DFT results

tetragonal Sc5Zn2Sn in I4/mcm, #140 by r²SCAN -> theoretical band gap with spin-orbit coupling 0.00 eV
monoclinic Na4HgPt3O8 in C2/m, #12 by r²SCAN -> mean Bader charge (Na) 0.88 e, mean Bader charge (Hg) 0.87 e, mean Bader charge (Pt) 1.29 e, mean Bader charge (O) -1.03 e
monoclinic NiAu2(NH3)2(CN)4 in C2/c, #15 by r²SCAN+rVV10 shifted to the HSE06 gap -> theoretical onset above band gap 0.00 eV, onset of direct absorption at 10 per μm 2.28 eV, direct absorption at 589 nm 0.00 per μm, efficiency of an ideal solar cell 0.5 μm thick by direct absorption 18.5 %
Ni2RhGa in P4/mmm by r²SCAN -> field gradient Vzz (Ga) 2.93 ×10²¹ V/m², field gradient's asymmetry (Ga) 0.00, quadrupole coupling size (Ga) 12.1 MHz, highest NQR line (Ga) 6.05 MHz
RaLuSi4N7 in P63mc by r²SCAN -> mean Bader basin volume (Ra) 23.5 Å³, mean Bader basin volume (Lu) 11.8 Å³, mean Bader basin volume (Si) 3.5 Å³, mean Bader basin volume (N) 15.2 Å³
orthorhombic LaYRhGa in Amm2, #38 by r²SCAN -> mean interband ε2 from 800 to 2500 nm 28
tetragonal La2Ni3InGe4 in P-4m2, #115 by r²SCAN -> formation energy -0.65 eV per atom
orthorhombic Sc2MgZr4 in Cmmm, #65 by r²SCAN -> density 4.76 g/cm³